At the HSE06 ΔSCF on r2SCAN+rVV10 geometries level, a C atom (in a molecule with no bond to the surface; bonded to 2 H, C and S) of intact adsorbed EtSH on amorphous SiO2 with a surface OH density of 4.1 nm⁻² (coverage 0.69 per nm²) (remark: its lab check passed, but had no case like this; one small patch, and a learned potential made the glass; the surface is metastable, as it has a lower form) shows a C 1s core-electron binding energy (CEBE) from the adsorbate-free substrate's vacuum level on a scale anchored to one measured line of 291.08 eV.